formula; symmetry; method; cell volume per atom [Å^3/atom]
orthorhombic In2RaTe4; Cccm; r2SCAN; 40.6